* Hf₂CSb [P6₃/mmc]: DFT (PBEsol) B0 154 GPa
* Na₃IF₂ [P3̄m1]: PET-MAD-S 1.6 (machine-learned potential) B0 31 GPa
* WMoSiN [Pmm2]: DFT (PBEsol) B0 269 GPa
* W₂Ni [I4/mcm]: DFT (PBEsol) B0 313 GPa